First-principles data

| Compound | Symmetry | System | Functional | Remark | Result |
|---|---|---|---|---|---|
| trigonal W₂CuCoP₄ | P-3m1, #164 | - | r2SCAN meta-GGA | - | electron-phonon resistivity at 300 K 35.6 μΩ-cm |
| Au2CuIn | I4/mmm | - | HSE06 hybrid DFT | - | calculated VBM–CBM gap 0.00 eV |
| monoclinic Al₃GaN₃P | Cm, #8 | +1.5% biaxial strain in the (010) plane | r2SCAN meta-GGA | - | minimum optical phonon frequency ω_min at the Γ point (imaginary modes negative) 148.7 cm^-1 |
| La3O4I | P4/mmm | - | SG4 | doubtful | reciprocal of the direction-averaged inverse hole effective mass 2.182 mₑ |
| orthorhombic Co₂Mo | Cmcm, #63 | - | HSE06 hybrid DFT | - | D(E) averaged from about 0.2 eV below to about 0.2 eV above E_F 0.593 states/eV per atom |
| tetragonal NaK₂PO₄ | I-4, #82 | on the lattice of K2NaSbO4 | HSE06+BSE | - | binding energy of the first direct exciton 1.248 eV; refractive index at 589 nm including excitonic effects 1.627 |
| tetragonal ordered Cs₀.₅Na₀.₅MgAs | P4mm, #99 | - | DFT-LDA | - | calculated E_g^dir 0.663 eV |
| tetragonal AlNiRuTi | P4mm, #99 | - | MACE-MPA-0 (machine-learned potential) | without LO-TO splitting | highest Γ-point phonon frequency 347 cm^-1 |